Q: What does rev-vdW-DF2//r2SCAN+rVV10 give for the etch step (*Si)2(*SiH)SnH + H(g) → (*Si)2SnH2 + *SiH• (H• breaking the Sn-Si dimer bond, from the Sn side; Sn in place of the reacting Si atom) on Si(100)-(2×1), with one H on each dimer atom (1.18 nm² cell) (remark: not checked against measurements)?
A: The reaction energy (from the separated reactants to the product) is -1.03 eV.